{"formula": "GaN (gallium nitride)", "case": "two-dimensional crystal", "xc": "DFT-LDA", "mean nearest-neighbour (NN) spacing [Å]": 1.823, "thickness d from the bottommost to the topmost atom [Å]": 0.000, "cell length a [Å]": 3.158, "Ga-site bond length averaged over the 3 nearest neighbours [Å]": 1.823}
{"formula": "FeCo2Ni", "sg": "C2/m", "xc": "SCAN", "total magnetic moment per atom [μB/atom]": 1.83}
{"formula": "Na14 Ni2 O9", "sg": "P-3, #147", "xc": "PBE+U", "formation energy [eV/atom]": -1.42}
{"formula": "Sr₂MgWO₆ (strontium magnesium tungstate)", "sg": "I4/m, #87", "case": "+1% axial strain in the [001] direction", "xc": "DFT-LDA", "remark": "doubtful", "directionally averaged hole effective mass (harmonic mean) [m0]": 2.001}